DFT results

Na4HgNiO3 [P4/mmm]
functional: r²SCAN
shear modulus: 20 GPa
Young's modulus: 52 GPa

tetragonal IrFeMn2 [P4/mmm, No. 123]
functional: r²SCAN
shear modulus: 88 GPa
Young's modulus: 223 GPa